First-principles data

When WCu (space group P4/nmm) is calculated with DFT (r2SCAN), the lowest zone-center optical phonon frequency (negative if imaginary) is 81.48 cm-1. We ran SevenNet-0 (machine-learned potential) on orthorhombic InS (space group Pnnm) (remark: doubtful: it relaxed to a cell whose proportions differ from the given one's by over 8%) and found that its lowest zone-center optical phonon frequency (negative if imaginary) is 28.19 cm-1. We ran PET-MAD-S 1.6 (machine-learned potential) on TaSi (space group Cmmm) and found that its lowest zone-center optical phonon frequency (negative if imaginary) is -135.4 cm-1. When TaAs (space group I41md) (+1% biaxial strain in the (001) plane) is calculated with DFT (PBEsol), the lowest zone-center optical phonon frequency (negative if imaginary) is 120.1 cm-1. When BN (space group Fmm2) (at 4 GPa) is calculated with GFN1-xTB (tight binding), the lowest zone-center optical phonon frequency (negative if imaginary) is 617.7 cm-1. When willemite-II Si$_{3}$N$_{4}$ (at 6 GPa) is calculated with DFT (PBEsol), the lowest zone-center optical phonon frequency (negative if imaginary) is 270.7 cm-1 and the average ε$_{∞}$ is 4.698. Experimentally, Si3N4 (amorphous) at ambient pressure has an electronic permittivity of 3.8. When Pb$_{2}$ZrTiO$_{6}$ (space group P4/mmm) is calculated with DFT (LDA), the lowest zone-center optical phonon frequency (negative if imaginary) is -196.4 cm-1. We ran DFT (LDA) on VPBr (space group P$\bar{6}$m2) and found that its lowest zone-center optical phonon frequency (negative if imaginary) is 42.94 cm-1. We ran PET-MAD-S 1.6 (machine-learned potential) on Sr$_{2}$TlAsI$_{2}$ (space group P$\bar{6}$m2) (+1.5% biaxial strain in the (0001) plane) and found that its lowest zone-center optical phonon frequency (negative if imaginary) is 32.96 cm-1. When Ge3C (space group P-3m1) is calculated with PET-OMat-S (machine-learned potential), the lowest zone-center optical phonon frequency (negative if imaginary) is 46.90 cm-1. When Cd$_{2}$SeTe (space group R3m) (+2.4% biaxial strain in the (0001) plane, other dimensions held) is calculated with DFT (PBE), the lowest zone-center optical phonon frequency (negative if imaginary) is 33.56 cm-1. We ran DFT (PBEsol) on Ge$_{3}$Si$_{5}$ (space group Cm) (+1.5% uniaxial strain along [100]) and found that its lowest zone-center optical phonon frequency (negative if imaginary) is 76.46 cm-1. When α-Zr is calculated with DFT (LDA), the lowest zone-center optical phonon frequency (negative if imaginary) is 56.17 cm-1. We ran DFT (LDA) on SiGe$_{7}$ (space group P3m1) (-4.5% uniaxial strain along [0001], other dimensions held) and found that its lowest zone-center optical phonon frequency (negative if imaginary) is 43.43 cm-1. We ran EAM (force field) on PtCuAl4 (space group P4/mmm) and found that its lowest zone-center optical phonon frequency (negative if imaginary) is -83.93 cm-1. We ran PET-MAD-S 1.6 (machine-learned potential) on Y$_{2}$ScAlN$_{4}$ (space group R3m) and found that its lowest zone-center optical phonon frequency (negative if imaginary) is 118.7 cm-1.